Crystal	Space group	System	Functional	Remark	Result
Au3CuIn2Sn6	P-3m1	(10-10) surface, 3.8 Å film	r²SCAN+D3(BJ)	-	DOS within ~0.2 eV of EF 0.576 states/eV per atom
(10-10)-oriented Ni3Ti7 surface	P63mc	13.5-Å-thick slab	HSEsol	-	DOS within ~0.2 eV of EF 0.649 states/eV per atom
(010)-oriented CrV surface	Cmmm	4.1-Å-thick slab	r²SCAN+rVV10	-	DOS within ~0.2 eV of EF 1.551 states/eV per atom
ZnCaBa4	P4/mmm	-	r2SCAN	-	DOS within ~0.2 eV of EF 1.405 states/eV per atom
PdAl2	-	(110) film, about 15 Å thick	optB86b-vdW	-	DOS within ~0.2 eV of EF 0.408 states/eV per atom
(010)-oriented Nb8Ge surface	Fmmm	9.7-Å-thick slab	HSE06	-	DOS within ~0.2 eV of EF 0.746 states/eV per atom
(10-11)-oriented Ga2Ir2Ta2Zr surface	R-3m	3.7-Å-thick slab	HSE06	-	DOS within ~0.2 eV of EF 0.859 states/eV per atom
(100)-oriented Al2AuTi3 surface	Cmmm	5.8-Å-thick slab	r2SCAN	-	DOS within ~0.2 eV of EF 1.139 states/eV per atom
YNiGe2	Cmcm	(100) surface, 4.0 Å film	LDA	-	DOS within ~0.2 eV of EF 0.774 states/eV per atom
(10-10)-oriented Sc2SiTe surface	R-3m	5.7-Å-thick slab	r2SCAN	-	DOS within ~0.2 eV of EF 0.890 states/eV per atom
(0001)-oriented InPt3 surface	P63/mmc	9.2-Å-thick slab	PBEsol	-	DOS within ~0.2 eV of EF 1.124 states/eV per atom
(100)-oriented NiRhFeMo surface	I-4m2	9.1-Å-thick slab	PBEsol	-	DOS within ~0.2 eV of EF 1.064 states/eV per atom; spin polarization near the Fermi level -9.93 %; largest on-site spin moment 2.804 Bohr magnetons
AlAg2	Cm	-	HSE06	-	DOS within ~0.2 eV of EF 0.245 states/eV per atom
SnIrSe4	C2/m	free-standing 2D crystal, N = 2 layers	optB86b-vdW	-	DOS within ~0.2 eV of EF 0.649 states/eV per atom
1T'-WTe2	P21/m	sheet, 2 layers	r²SCAN+rVV10	-	DOS within ~0.2 eV of EF 0.147 states/eV per atom
(001)-oriented InMgCa surface	Pnma	13.1-Å-thick slab	r²SCAN+SOC	-	DOS within ~0.2 eV of EF 0.701 states/eV per atom
(100)-oriented Zn2Cu2Ca surface	I4/mmm	8.2-Å-thick slab	r2SCAN	-	DOS within ~0.2 eV of EF 0.424 states/eV per atom
(110)-oriented Ni5Pt2Mn3 surface	Pmmm	4.2-Å-thick slab	HSE06	-	DOS within ~0.2 eV of EF 0.241 states/eV per atom; spin polarization near the Fermi level -7.57 %; largest on-site spin moment 4.221 Bohr magnetons
(10-10)-oriented AlAuNiZr surface	P-3m1	11.0-Å-thick slab	N12	-	DOS within ~0.2 eV of EF 0.668 states/eV per atom
Al2Cu3Pd4	P-3m1	-	BEEF-vdW	-	DOS within ~0.2 eV of EF 0.209 states/eV per atom
(10-11)-oriented Bi4Rh2Mg surface	R-3m	11.6-Å-thick slab	HISS	doubtful	DOS within ~0.2 eV of EF 0.477 states/eV per atom
(001)-oriented AgRhSr4 surface	C2/c	11.5-Å-thick slab	HSE06	-	DOS within ~0.2 eV of EF 0.607 states/eV per atom
Ga3Pt2Sc3	-	film, in (10-10) orientation,, thickness t ≈ 12 Å (ordered-cell indices)	HSE06	-	DOS within ~0.2 eV of EF 0.417 states/eV per atom
CuAuCaGe2	I-4m2	-	HSE03	-	DOS within ~0.2 eV of EF 0.268 states/eV per atom
(101)-oriented Y4Mg5Ca surface	P4/mmm	11.1-Å-thick slab	LDA	-	DOS within ~0.2 eV of EF 1.234 states/eV per atom
Zn2AuCa	-	film, in (010) orientation,, thickness t ≈ 10 Å (ordered-cell indices)	BEEF-vdW	-	DOS within ~0.2 eV of EF 0.575 states/eV per atom
(101)-oriented Pd2Co3Fe5 surface	P4/mmm	5.4-Å-thick slab	PBEsol	-	DOS within ~0.2 eV of EF 0.858 states/eV per atom; spin polarization near the Fermi level -60.25 %
(10-11)-oriented Cr7Nb6 surface	R-3m	4.2-Å-thick slab	PBEsol	-	DOS within ~0.2 eV of EF 1.396 states/eV per atom
(110)-oriented MnNb2Ta2 surface	I4/mmm	8.9-Å-thick slab	r2SCAN	-	DOS within ~0.2 eV of EF 1.011 states/eV per atom
(010)-oriented NiPdCo3 surface	Cmcm	11.2-Å-thick slab	LDA	-	DOS within ~0.2 eV of EF 0.961 states/eV per atom; spin polarization near the Fermi level -63.08 %; largest on-site spin moment 1.721 Bohr magnetons
(10-10)-oriented RhCrAs surface	P-62m	5.5-Å-thick slab	r2SCAN	not the ground state	DOS within ~0.2 eV of EF 0.514 states/eV per atom; spin polarization near the Fermi level 34.97 %; largest on-site spin moment 3.636 Bohr magnetons
(11-20)-oriented WNbTa2C2 surface	P3m1	7.7-Å-thick slab	r2SCAN	-	DOS within ~0.2 eV of EF 0.631 states/eV per atom